Formula, Space group, Case, Functional, Remark, Surface formation energy [J/m²]
Pd2Si (10-10), P-62m, outer planes as cut: Pd/Si/Pd/Pd2Si at depths of 0.0/0.3/0.7/2.2 Å, r²SCAN+rVV10//rev-vdW-DF2, not checked against measurements, 1.86